First-principles data

- Al1 Dy2 Ga2 (space group Immm, No. 71): r2SCAN meta-GGA (remark: 4f moments left out; the magnetic order is undecided) maximum local magnetic moment 0.09 μB, net magnetization 0.06 T, absolute DOS spin polarization at E_F 3 %, min(E_non-FM) − E_FM 3 meV per magnetic atom
- Gd6 O12 W1 (space group R-3, No. 148): r2SCAN+rVV10 maximum local magnetic moment 6.82 μB, net magnetization 0.00 T, min(E_non-FM) − E_FM -5 meV per magnetic atom